First-principles data

| crystal | case | functional | remark | result |
|---|---|---|---|---|
| gaseous PhCN | name: benzonitrile | ωB97M-V//ωB97X-D3(BJ) | not checked against measurements | vertical detachment energy of the anion 0.22 eV |
| gaseous MoCp(CO)2 | name: dicarbonyl(cyclopentadienyl)molybdenum | B2GP-PLYP-D3(BJ)//ωB97X-D3(BJ) | not checked against measurements; spin-contaminated | vertical detachment energy of the anion 2.16 eV |
| gaseous BMe(AsH3) | name: (arsine)(methyl)boron | CCSD(T)//ωB97X-D3(BJ) | not checked against measurements; spin-contaminated; the ion is at best metastable | vertical detachment energy of the anion 0.63 eV |
| gaseous AlCl2(dmp) | name: dichloro(3-dimethylaminopropyl)aluminium | ωB97M-V//ωB97X-D3(BJ) | not checked against measurements; the ion is at best metastable | vertical detachment energy of the anion 1.33 eV |
| gaseous Al2Cl6 | name: aluminium trichloride dimer | ωB97M-V//ωB97X-D3(BJ) | not checked against measurements; unsure, as CCSD(T) disagrees | anion VDE (rearranged anion structure) 4.62 eV |
| gaseous SrI | name: strontium monoiodide | CCSD(T)//ωB97X-D3(BJ) | not checked against measurements; probably a little low, as the bonds to iodine come out too short | vertical detachment energy of the anion 1.31 eV |
| gaseous Co(CO)2(NO)(N2) | name: dicarbonyl(dinitrogen)(nitrosyl)cobalt | r2SCAN-D4//ωB97X-D3(BJ) | not checked against measurements; an electronic state is unsure | VDE (fragmented anion, loosely held together) 2.29 eV |
| gaseous PbOCl2 | name: dichlorooxolead | PBE0-D3(BJ)//ωB97X-D3(BJ) | not checked against measurements; not a one-electron transition, so may not be a spectrum's first strong band | vertical detachment energy of the anion 4.53 eV |